Within PBEsol ΔSCF on r2SCAN+rVV10 geometries, a surface Mo atom (bonded to H and 10 Mo, and to 2 C of the adsorbate; 0.1 Å above the adsorbate-free surface's top heavy atom) beside reacted AlEt3 (split into C4H10Al (on Mo) and C2H5 (on Mo)) on adsorbate-free Mo (110) facet (areal coverage of 0.89 per square nanometer) (remark: its lab check passed, but had no case like this; other products may be lower) is found to have a core-level Mo 3d5/2 binding energy (from the Fermi level, calibrated to one measured line) of 227.86 eV and a core-level Mo 3d5/2 binding-energy shift (relative to the substrate's own line) of -0.04 eV.